Simulation summary

[LAK ΔSCF on r2SCAN geometries] amorphous InGaZnO4 (cooled at 3 K/ps), O atom (of a hydroxyl; neighbours Zn at 2.01 Å (which has 4 O), Zn at 2.03 Å (4 O), In at 2.19 Å (6 O); H at 1.004 Å; 1.0 Å from the defect) at interstitial H (charge +1; as a hydroxyl; nearest metals Zn at 2.4 Å, Zn at 2.4 Å, In at 2.6 Å, Zn at 2.7 Å and In at 2.9 Å) (remark: a learned potential made the glass; without the cell's charged background, about 0.2 eV higher per unit of positive charge): O 1s core-level shift (CLS) from the mean O binding energy in the pristine film = 1.30 eV